{"compound": "Mg4AgGa5", "space_group": "P4/mmm", "system": "(110) surface, 6.3 Å film", "method": "HSE06", "theoretical E_gap [eV]": 0.00}
{"compound": "MnGa2O4", "space_group": "C2/m", "method": "r²SCAN", "remark": "not the ground state", "theoretical E_gap [eV]": 1.17}
{"compound": "ordered MgPbTe0.25S0.75Se", "space_group": "No. 1", "method": "HSE06", "theoretical E_gap [eV]": 1.29}
{"compound": "Zr4CoPt(100) surface", "space_group": "No. 97", "system": "9.7 Å thick film", "method": "HSE06", "theoretical E_gap [eV]": 0.00}
{"compound": "ZrTi2MoGe2", "space_group": "No. 99", "method": "HSE06", "theoretical E_gap [eV]": 0.00}
{"compound": "ordered In0.75Ga0.25Se", "space_group": "No. 6", "method": "LDA", "theoretical E_gap [eV]": 0.21}
{"compound": "ordered Cs0.2Rb0.8Br(110) surface", "space_group": "No. 139", "system": "10.4 Å thick film", "method": "vdW-DF-C09", "theoretical E_gap [eV]": 4.42}
{"compound": "Pd4AuCu", "system": "(110) slab, roughly 12 Å in thickness, outermost Au sites occupied by Ag", "method": "HSE06", "theoretical E_gap [eV]": 0.00}
{"compound": "YAgSnTe3(001) surface", "space_group": "No. 11", "system": "9.4 Å thick film", "method": "HISS+SOC", "theoretical E_gap [eV]": 1.62}
{"compound": "Ca3Pd2Au7(100) surface", "space_group": "No. 12", "system": "4.5 Å thick film", "method": "MS0", "theoretical E_gap [eV]": 0.00}
{"compound": "δ-lithium aluminate(110) surface", "system": "6.9 Å thick film", "method": "HSE06", "theoretical E_gap [eV]": 4.92}
{"compound": "Ca4MgTe3S2", "space_group": "No. 44", "method": "DD-r2SCANH", "theoretical E_gap [eV]": 2.94}